Computed values

| formula | symmetry | functional | remark | alloy formation enthalpy from the Pmn21 parent compounds Li2HgSiSe4 and Ag2HgSiSe4 [meV per atom] |
|---|---|---|---|---|
| LiAgHgSiSe4 | Pc | PBEsol+D3(BJ) | doubtful: it includes the strain energy of another functional's geometry | -1.165 |